Computed values

- CdAl2SeS3 (Pc): r²SCAN total magnetic moment per atom 0.00 μ_B/atom
- monoclinic KFe₂Te₃ (P2₁/m): r²SCAN E_form -0.48 eV atom⁻¹
- monoclinic ReCl₅ (C2/c): r2SCAN+rVV10 maximum atomic magnetic moment μ_max 1.09 Bohr magnetons, spontaneous magnetization 0.00 T, energy of the lowest non-ferromagnetic order relative to the ferromagnetic state -3 meV per magnetic atom
- orthorhombic LiMnSi₂O₆ (Cmc2₁): r2SCAN+U+rVV10 volume 10.8 A^3/atom
- hexagonal SrIn₂P₂ (P6₃/mmc): r²SCAN D_calc 4.77 g cm⁻³, formation energy with respect to competing phases -72 meV per atom, cohesive energy 3.46 eV atom⁻¹
- tetragonal Ba₃InTe₄I (I4/mcm): r²SCAN volume 39.0 A^3/atom
- monoclinic CuRhTeSe₃ (P2₁): HSE calculated E_gap 0.00 eV
- Te4O11F2 (C2): r²SCAN total magnetic moment per atom 0.00 μ_B/atom